- Zr2CuSb3 in P-4m2: linear response in PBEsol EPC constant λ 0.45
- ThReAl in Imma: linear response in PBEsol EPC constant λ 0.80
- NbBe<sub>5</sub> in P6/mmm: linear response in PBEsol EPC constant λ 0.49
- ThAl<sub>2</sub>Ge<sub>2</sub> in P-3m1: linear response in r2SCAN EPC constant λ 0.53
- MgCuGe in P4/nmm: linear response in r2SCAN EPC constant λ 0.28
- Ra<sub>3</sub>Au in P-3m1: linear response in PBEsol EPC constant λ 0.37
- RaPdHgIn<sub>2</sub> in I4mm: linear response in PBEsol EPC constant λ 0.65
- NaPdAg in Imma: linear response in PBEsol EPC constant λ 0.17
- YPdSi3 in I4mm: linear response in r2SCAN EPC constant λ 0.88
- LiPdTl₂ in Fm-3m, no. 225: linear response in PBEsol EPC constant λ 0.59
- In<sub>3</sub>Se<sub>4</sub> in R-3m: linear response in PBEsol EPC constant λ 0.43
- Ra2AuTl in Amm2: linear response in PBEsol EPC constant λ 0.44